formula & symmetry & case & experiment & theory & remark & result \\
\hline
monoclinic ordered Sn0.25Si0.75O2 & C2/m & (010)-plane biaxial strain: -2% & - & PBE & - & harmonic mean of the directional hole effective masses 1.321 m_0; elastic strain energy 10.30 meV per atom; average in-plane stress (tensile positive) -9.085 GPa \\
monoclinic La2GeSiO7 & Cm & - & - & r2SCAN & doubtful & harmonic mean of the directional hole effective masses 1.641 m_0 \\
orthorhombic ordered Si0.5Ge0.5 & Pmm2 & - & - & PBE & - & harmonic mean of the directional hole effective masses 0.135 m_0 \\
rhombohedral InAlO3 & R3c & - & - & PBEsol & - & harmonic mean of the directional hole effective masses 2.713 m_0; G_VRH 101.3 GPa; modulus of elasticity (Hill average) 256.2 GPa; elastic stiffness c11 375.1 GPa; elastic stiffness c12 155.4 GPa \\
Zn2InAl3O8 & R-3m & at 8 GPa & - & r2SCAN & - & harmonic mean of the directional hole effective masses 1.743 m_0 \\
GeSc2Te4 & - & nanosheet, uniaxial strain of +2.4% parallel to the shortest primitive vector & - & PBEsol & - & harmonic mean of the directional hole effective masses 0.241 m_0; elastic strain energy 2.844 meV per atom; in-plane uniaxial stress (+ tensile, − compressive) 2.015 N/m \\
orthorhombic GaAl2AsSb2 & Imm2 & - & - & PBEsol & - & harmonic mean of the directional hole effective masses 0.119 m_0 \\
Li8PbO6 & R-3 & -0.8% uniaxial strain along [0001] & - & PBE & doubtful & harmonic mean of the directional hole effective masses 1.560 m_0 \\
monoclinic B2NP & Cm & - & - & GLLB-SC & - & harmonic mean of the directional hole effective masses 0.412 m_0 \\
MgCdGe2P4 & I-4 & - & - & PBEsol & - & harmonic mean of the directional hole effective masses 0.247 m_0 \\
monoclinic ordered Zn0.75Hg0.25Se & Pm & -1.5% biaxial strain in (010), no Poisson relaxation & - & PBEsol & - & harmonic mean of the directional hole effective masses 0.160 m_0; elastic strain energy 5.260 meV per atom; average in-plane stress (tensile positive) -2.273 GPa \\
perovskite KTaO3 & - & (001)-plane biaxial strain: -2% & - & PBE & doubtful & harmonic mean of the directional hole effective masses 1.482 m_0 \\
trigonal ordered ZnS0.5Se0.5 & P3m1 & (0001)-plane biaxial strain: -0.5% & - & PBE+U & - & harmonic mean of the directional hole effective masses 0.361 m_0; elastic strain energy 0.454 meV per atom; average in-plane stress (tensile positive) -0.662 GPa \\
rhombohedral BiSb3Se3Te3 & R3m & - & - & PBE+D3(BJ) & doubtful: the gap is so narrow that the bands may be inverted & harmonic mean of the directional hole effective masses 0.272 m_0 \\
alpha-Ga2O3 & R-3c & -2% uniaxial strain along [0001] & - & AM05 & - & harmonic mean of the directional hole effective masses 1.467 m_0 \\
6H-SiC & P63mc & under uniaxial strain of +3% in the [0001] direction, other dimensions fixed & unstrained SiC (6H, P63mc): hole mass 1 m_e (single overall value) & PBEsol & - & harmonic mean of the directional hole effective masses 0.683 m_0 \\